DFT results

| Compound | Case | Theory | Remark | Result |
|---|---|---|---|---|
| Cl-terminated Si(100)-(2×1) (one Cl per dimer atom) | one impact of a neutral 50 eV Ar atom, incident along the normal, aimed at a point 0.1 Å from the highest atom, which is Cl, on a line that passes 0.10 Å from Cl 1.9 Å above the top and 0.67 Å from Si at the top, slab at 0 K | r2SCAN molecular dynamics | one trajectory, not a mean | final Ek(remaining atoms) at t = 530 fs 9.41 eV; potential-energy increase ΔEp in the final frame, at 530 fs 19.29 eV; energy transferred to the surrounding solid, modelled by damping, over the full 530 fs trajectory 20.55 eV |
| clean W(110) surface | one impact of a neutral 25 eV F atom, normal incidence, aimed 0.1 Å from the topmost W atom, impact parameters 0.10 Å to top-layer W and 1.48 Å to W lying 2.1 Å below the top, slab temperature 0 K | r2SCAN molecular dynamics | the pseudopotentials make the closest collision's repulsion too high; one trajectory, not a mean | final Ek(remaining atoms) at t = 148 fs 3.28 eV; potential-energy increase ΔEp in the final frame, at 148 fs 4.21 eV; energy transferred to the surrounding solid, modelled by damping, over the full 148 fs trajectory 0.08 eV |